Simulation summary

According to derived from r²SCAN+rVV10 and from the RPA on formation and cohesion (on r²SCAN's orbitals), chalcopyrite CdSnP₂ has a RPA heat of formation per unit volume of 1.09 kJ/cm³.
According to derived from r²SCAN and from the RPA on formation and cohesion (on r²SCAN's orbitals), FeB-type ZrGe has a RPA heat of formation per unit volume of 7.35 kJ/cm³.